Q: What does r2SCAN+rVV10 give for the etch step (*O)SnF3 + HF(g) + H2O(g) → *OH + H2O(g) + SnF4(g) (HF breaking the last Sn-O back bond, with H2O as the proton's relay; once the site has reacted with 2 HF; Sn in place of the reacting Si atom; the site also has a dative bond to *OH) on α-cristobalite SiO2(101) with 4.9 single silanols per nm² (1.63 nm² cell) (remark: a lower adsorbed state, with the proton already passed, may exist; a proton is already shared or passed in the adsorbed state)?
A: The zero-point correction to the co-adsorption energy of both molecules before reaction is 0.16 eV.

Task: estimate the r2SCAN+rVV10 result for the etch step (*Ge)(*Si)(*SiH)SiF + HF(g) + H2O(g) → (*Si)(*SiH)SiF2 + *GeH + H2O(g) (HF breaking the Si-Ge back bond, with H2O as the proton's relay; Ge in place of one of the site's Si neighbours) on Si(100)(2×1)-H, one H atop each dimer atom (1.18 nm² surface cell).
Answer: zero-point correction to the co-adsorption energy of both molecules before reaction 0.18 eV and zero-point correction to the reaction energy (from the separated reactants to the separated products) 0.01 eV